First-principles data

Compound  Symmetry  Functional  Enthalpy of formation [eV per atom]
Ca4Rh7As6  Im-3m, #229  DFT (r2SCAN)  -0.9
In6SnBr8  R-3, #148  r2SCAN+rVV10  -0.7
RbKHF  R3m, #160  DFT (r2SCAN)  -1.6
Ag7Zn2GaSn2  Cmmm, #65  DFT (r2SCAN)  0.1
CaPd2GaSi  P4/nmm, #129  DFT (r2SCAN)  -0.8
Tl2TbHoS4  P2/m, #10  r2SCAN+rVV10  -1.7
Pd8Pt2Ag  C2/m, #12  DFT (r2SCAN)  0.0
PuBrCl2  Cc, #9  r2SCAN+rVV10  -2.2
C13H12ClNO  P-1, #2  r2SCAN+rVV10  -0.1
Mg3Rh2Ga  Fd-3m, #227  DFT (r2SCAN)  -0.6
Sr3La2UN6  C2/m, #12  DFT (r2SCAN)  -1.4
NaNb3Cl8  R-3m, #166  DFT (r2SCAN)  -1.6